Computed values

MgNi₃S₄ in R-3m was studied in DFT (r2SCAN), where its volume per atom equals 15 Å3/atom.
Within DFT (r2SCAN), Co₂Ni₄B in P4/mbm (remark: the magnetic order is undecided) is found to have a maximum atomic magnetic moment μ_max of 2.06 Bohr magnetons, a magnetization of 0.00 T, an absolute DOS spin polarization at EF of 0.00 % and an energy of the lowest non-ferromagnetic order relative to the ferromagnetic state of -3 meV per magnetic atom.
Y₆CrGe in Pmmn was studied in DFT (r2SCAN), where its volume per atom equals 29 Å3/atom.
Within hybrid DFT (HSE06), SrO₂ in P6₃/mmc is found to have a computed E_gap of 4.1 eV.
GeMo₂O₈ in C2/m (no spin) was studied in r²SCAN+U, where its calculated density equals 4.05 g/cm3.
Within r²SCAN+rVV10, PdBi in P63/mmc (no spin) is found to have a formation energy per atom of -0.1 eV per atom.
SrSnN2 in R-3m was studied in r²SCAN+rVV10, where its calculated density equals 6.80 g/cm3, its formation energy with respect to competing phases equals 61 meV per atom and its atomisation energy per atom equals 4.26 eV per atom.
BaMnO₂ in Pnma was studied in r²SCAN+U, where its volume per atom equals 17 Å3/atom.
ZrFeBi in F-43m (j: 0.41, double counting: fixed, bands: pbesol, kelvin: 600) was studied in PBEsol+DMFT at 600 K with J = 0.41 eV and a fixed double counting, paramagnetic, where its computed paramagnetic-phase band gap from dynamical mean-field theory equals 0.0 eV, its DFT+DMFT mass enhancement factor equals 1.70, its DMFT Sommerfeld coefficient per mole of formula units equals 25.3 mJ/(mol K²), its max. long-lived local moment mz (DMFT, PM phase) equals 0.72 Bohr magnetons and its maximum DMFT instantaneous local moment √⟨m_z²⟩ equals 1.68 Bohr magnetons.
Within DFT (r2SCAN), the (10-10) surface of BaTcO3 in P63/mmc is found to have an IP of 3.1 eV.
Bi₂SnO₆ in Pna2₁ was studied in hybrid DFT (HSE06), where its computed lowest direct bandgap equals 2.73 eV.
Within DFT (r2SCAN), Lu2Zn2O5 in I41/a is found to have a net magnetization of 0.0 μ_B/atom.